DFT results

scalar-relativistic r2SCAN run on neutral Cd atom interacting with a neutral Cs atom in vacuum, spin-polarized (unrestricted), lowest state found finished: Nα − Nβ at R = 2.6 Å = 1, Nα − Nβ at R = 2.8 Å = 1, Nα − Nβ at R = 3 Å = 1, Nα − Nβ at R = 3.25 Å = 1, Nα − Nβ at R = 3.5 Å = 1, Nα − Nβ at R = 3.75 Å = 1
optB88-vdW//r2SCAN+rVV10 run on clean Ru(0001), reaction Hf(OtBu)4 → C16H35HfO4* + H* (by C-H scission; Hf(OtBu)4 = tetrakis(tert-butoxo)hafnium) at a full inhibitor layer of 3-hexyne (bound by hexyne → C6H9* + ½ H2; 3.2 per nm²), in-plane cell area 1.57 nm² (remark: not checked against measurements; an unconfirmed saddle; the inhibitors move aside, over an unknown barrier) finished: ETS − E(separated reactants) = 1.28 eV, activation energy Ea referenced to the adsorbed state = 2.59 eV, TS energy on the inhibited surface relative to that on the uninhibited surface, each at its best site = 3.00 eV